| Crystal | Symmetry | System | Functional | Remark | Result |
|---|---|---|---|---|---|
| ferroelectric LiTaO3 | R3c | Ag on Ta's site | G0W0@r2SCAN + r2SCAN relaxation energies | less sure for a partly filled d or f shell; a charge may not be stable; the host's gap is unsure; not converged with the cell's size; not checked against measurements | (−1/0) thermodynamic transition level above the valence band edge 1.84 eV |
| Si | - | aluminum–platinum defect pair (Al_Si–Pt_Si), spin state with total moment 1 μB for defect charge 0 and 0 μB for defect charge -1 | r2SCAN | the spin is unsure; such barriers missed their lab check, and real ones can be far lower | Marcus barrier height for electron trapping at the defect with charge 0 0.04 eV; Marcus-theory energy barrier to hole capture, initial charge -1 0.25 eV |
| rock-salt MgO with 1 Ge for Mg and 1 Mg vacancy in 16 formula units | - | lowest arrangement found, stress-free, space group I4/mmm, pseudocubic axes a ≤ b ≤ c | r2SCAN+rVV10 | not checked against measurements | a 4.180 Å; b-axis length 4.180 Å; unit cell parameter c 4.188 Å; volume per f.u. 18.29 Å^3 |
| individual Ti adatom on Cu(110) at +3% (tensile) in-plane biaxial strain | - | - | transition-state theory on PBEsol with r2SCAN+rVV10's prefactor | not checked against measurements; the adatom is metastable, as it's lower once it enters or rearranges the surface | per-path rate constant for hopping in the lowest-barrier direction at 25 °C 4.5e+10 s⁻¹; per-path rate constant for hopping in the lowest-barrier direction at 100 °C 1e+11 s⁻¹ |
| bare α-Al2O3(0001) | - | reaction SiCl3* → SiCl2* + Cl* (further dissociation; following Si2Cl6 → SiCl3* + SiCl3*; the grafted Si is bonded to one O of the surface; SiCl3 = trichlorosilyl), 1.37 nm² cell | r2SCAN+rVV10 | - | d(Si–O) at the TS (bond formed) 1.66 Å; TS bond length of the Si–Cl bond that is cleaved 3.06 Å; lower bound on the magnitude of the imaginary frequency at the transition state 44 1/cm |
| H2* → 2 H* on Si-terminated TaSi2(10-12) at 5.2 Cl nm⁻² precoverage | - | surface cell area 1.53 nm² | harmonic transition-state theory on optB88-vdW//rev-vdW-DF2 | the same calculation in rev-vdW-DF2 missed its lab check on clean surfaces' barriers | log10 of the forward rate constant in s⁻¹ at 200 °C 7.2; log10 of the forward rate constant in s⁻¹ at 300 °C 7.6; log10 of the forward rate constant in s⁻¹ at 400 °C 7.9; log10 of the reverse reaction rate per site in s⁻¹ at unit coverages and 300 °C 6.9; log10 γ (reaction probability per gas-phase collision with the surface, no blocking by the layer, 300 °C) -3.7 |
| α-cristobalite SiO2(101) at a hydroxyl coverage of 4.9 nm⁻² (one OH per silanol Si) | - | reaction O-AlMeCl* + N2O → O-AlCl(OMe)* + N2 (oxidant's insertion; following O-H* + AlMe2Cl → O-AlMeCl* + CH4; the grafted Al is bonded to one O and one OH of the surface), 1.63 nm² supercell | r2SCAN+rVV10 | not checked against measurements | forward barrier from the adsorbed state 1.73 eV; barrier height measured from the separated reactants 1.42 eV; back-reaction barrier from the surface-bound products 4.92 eV; overall energy barrier including desorption (largest rise from any state to a subsequent one) 1.73 eV |
| bilayer of GaSe-type GaInTe2 (Te-Ga-In-Te from the bottom) in AbbA BaaB stacking | - | sites labeled bottom to top, uppercase for anions and lowercase for cations | r2SCAN+rVV10 | - | vdW gap d_vdW (atomic plane to atomic plane) 3.495 Å; wavenumber of the rigid-layer shear mode 11.2 1/cm; interlayer breathing frequency ω_LB in the rigid-layer model 20.6 1/cm |
| bond scission in adsorbed SiBr2N(CH3)2 yielding SiBrN(CH3)2* + Br* on the Si/Ti-terminated (131) plane of the C54 polymorph of TiSi2 (Miller indices for a < b < c) | - | - | harmonic transition-state theory on optB88-vdW//rev-vdW-DF2 | the same calculation in rev-vdW-DF2 missed its lab check on barriers; a pose with a barely broken bond is lower; the path may not begin at the reactant's pose | log10 of the reverse reaction rate per site in s⁻¹ at unit coverages and 300 °C 7.0 |
| amorphous mixed oxide of indium, gallium and zinc in the atomic proportions 4:1:1 | - | O atom (bonded to 2 In and 1 Zn; 1.97 Å from the defect) at interstitial H (charge +1; as a hydroxyl; nearest metals Zn at 2.5 Å, In at 2.6 Å, In at 2.6 Å, In at 3.3 Å and Zn at 3.4 Å) | r2SCAN | such values missed their lab check; a learned potential made the glass | oxygen-17 quadrupolar coupling C_Q 5.31 MHz; asymmetry parameter of the nuclear quadrupole interaction 0.64 |
| wurtzite AlN with 16.7% Mg and 16.7% Zr on the cation sublattice | - | (0001) film, ε_xx = ε_yy = -1%, single SQS cell (Al32Mg8Zr8N48), lowest unconstrained switching pathway found, 48 f.u. switched | HSE06 on r2SCAN+rVV10 geometries | - | theoretical electronic band gap (at the transition state) 3.0 eV |
| amorphous indium-zinc oxide (1:2 In:Zn) | - | O atom (bonded to 2 In and 2 Zn; 2.44 Å from the defect) at an O vacancy (charge +2; the missing O was bonded to 1 In and 3 Zn; nearest metals Zn at 2.3 Å, In at 2.4 Å, Zn at 2.8 Å, Zn at 2.9 Å and Zn at 3.0 Å) | r2SCAN | not checked against measurements; a learned potential made the glass; without the cell's charged background, about 0.2 eV higher per unit of positive charge; with the core hole its sign may differ | initial-state O 1s binding energy relative to the average for oxygen in the defect-free film 0.48 eV; change in the atom's initial-state O 1s binding energy on introducing the defect 0.45 eV |
| amorphous Ga-Zn oxide (Ga:Zn = 1:5) | - | Zn atom (with a share of the trapped electrons; neighbours O at 1.95, 1.99 and 1.99 Å; nearest metal Zn at 2.38 Å; 2.07 Å from the defect) at an O vacancy (charge 0; the missing O was bonded to 5 Zn; nearest metals Zn at 1.9 Å, Zn at 2.0 Å, Zn at 2.1 Å, Zn at 2.4 Å and Zn at 2.6 Å) | LAK ΔSCF on r2SCAN geometries | not checked against measurements; a learned potential made the glass | Zn 2p binding energy relative to the average for zinc in the defect-free film -0.13 eV |
| GaN | - | tin–hydrogen defect pair (Sn_Ga–H_i), overall spin moment 1 μB when the defect charge is +1, 0 μB when it is 0, metastable arrangement when it is 0 | HISS + one-dimensional multiphonon theory with HSE06 coupling | one charge is never the lowest (negative U); such values missed their lab check badly, and real capture can be far faster | electron capture cross-section σ_n at room temperature via direct multiphonon emission, defect charge q = +1 before capture 6.8e-14 cm²; hole capture cross section by direct multiphonon emission at room temperature for the defect in charge state 0 1.7e-23 cm² |
| gaseous Mo(MeCp)(NO) | - | name: (methylcyclopentadienyl)(nitrosyl)molybdenum | G0W0@ωB97X-D3(BJ)//ωB97X-D3(BJ) | not checked against measurements; a ground state's spin is unsure | ionization energy of occupied level 25, counted from the highest, degenerate levels grouped 21.7 eV; ionization energy of occupied level 26, counted from the highest, degenerate levels grouped 22.8 eV; ionization energy of occupied level 27, counted from the highest, degenerate levels grouped 24.1 eV; ionization energy of occupied level 28, counted from the highest, degenerate levels grouped 27.2 eV; ionization energy of occupied level 29, counted from the highest, degenerate levels grouped 33.2 eV |
| reaction Ni(CH2CHCH2)Cp(g) + 2 SiH4(g) → NiSi2(s) + CpH(g) + 3/2 C2H2(g) + 9/2 H2(g) | - | - | optB88-vdW//rev-vdW-DF2 | this method missed its lab check, putting depositions too far uphill | ΔE_rxn (electronic) 1.70 eV; ΔG at 200 °C with each gas at 1 bar -1.01 eV; ΔG at 300 °C with each gas at 1 bar -1.50 eV; ΔG at 400 °C with each gas at 1 bar -2.00 eV |
| Ta4N3 | I4/mmm, tetragonal | interstitial vanadium diffusion, defect rock salt, vacancies ordered | r2SCAN | - | Q_B(V, TS) from Bader charge analysis 0.70 e; V magnetic moment at the saddle point 0 μ_B; relaxation volume at the saddle point 21.1 Å^3; shortest V–N separation in the transition-state geometry 1.85 Å; shortest V–Ta separation in the transition-state geometry 2.16 Å |
| rutile GeO2 | P42/mnm | N on O's site next to interstitial H, charge 0, Cs symmetry, local vibrational mode: the highest of 3, mainly a stretch of N-H | r2SCAN | - | fraction of the mode's kinetic energy localized on the defect's H atom 0.94; fraction of the mode's kinetic energy localized on the defect's N atom 0.06; tilt of the defect H atom's oscillation direction away from the c-axis 90 degrees |
| gas-phase reaction SiH[N(CH3)2]3 + AlCl3 → SiCl[N(CH3)2]3 + AlHCl2 | - | - | ωB97X-D3(BJ) | - | Δ_rS(298 K, 1 bar) 12.0 J/(mol K); ΔZPE_rxn -2.7 kJ mol⁻¹ |
| transition state of the gas-phase protolysis Ti(CH3)2Cp2 + HI → Ti(CH3)2CpI + CpH | - | singlet pathway, elementary step 2 of 2 | ωB97X-D3(BJ) | - | imaginary-mode wavenumber (magnitude) 82 1/cm; sum of Hirshfeld charges on the atoms of the first reactant 0.49 e |
| amorphous HfO2 on an amorphous In2O3 substrate | - | O atom (bonded to 1 H at 0.97 Å and 2 In at 2.10 to 2.22 Å; bonded to the added H; 5.8 Å into the amorphous In2O3 from the interface) at an O vacancy with added 2 H (charge +4; 5.2 Å into the amorphous In2O3 from the interface) in a stack | r2SCAN ΔSCF on HSE06 geometries | atoms' shifts narrowly missed their lab check; one small model of the interface; includes a wider rearrangement of the stack; an unsure alignment; the passivant doesn't stay bonded at the defect | E_B − ⟨E_B⟩ for O 1s (average taken inside the amorphous In2O3 without the defect) 1.87 eV |
| reaction [Ce(C5H7O2)(H2O)7]²⁺ + C5H7O2⁻ ⇌ [Ce(C5H7O2)2(H2O)4]⁺ + 3 H2O in aqueous solution | - | ligand, in any protonation state: acetylacetonate | PBE0-D3(BJ)/SMD//B3LYP-D4 with no outer waters | the same calculation in ωB97M-V/SMD missed its lab check; the method's mean absolute error on like measurements is 10.0 log units | log stability constant (log₁₀ K) at 25 °C 11.5 |
| amorphous mixed oxide of indium, gallium and zinc in the atomic proportions 1:4:1 | - | Ga atom (bonded to 4 O; 2.31 Å from the defect) at interstitial H (charge +1; as a hydroxyl; nearest metals Ga at 2.3 Å, Zn at 2.3 Å, Ga at 2.4 Å, Ga at 2.5 Å and In at 2.8 Å) | r2SCAN | not checked against measurements; a learned potential made the glass; without the cell's charged background, about 0.2 eV higher per unit of positive charge; with the core hole its sign may differ | initial-state Ga 1s binding energy relative to the average for gallium in the defect-free film -0.15 eV; change in the atom's initial-state Ga 1s binding energy on introducing the defect 0.31 eV |
| hafnon (HfSiO4) | - | titanium–yttrium defect pair (Ti_Hf–Y_Hf), charge 0, spin 1/2, about C1 symmetry, nucleus: Hf with 8 O at 2.08 to 2.69 Å, 4.74 Å from the atom with the most spin | PBEsol on HSE06 geometries | the isotropic part lacks core polarization | isotropic hyperfine coupling constant of ¹⁷⁷Hf -4.42 MHz; ¹⁷⁷Hf anisotropic hyperfine parameter b (A∥ = a + 2b) 0.73 MHz |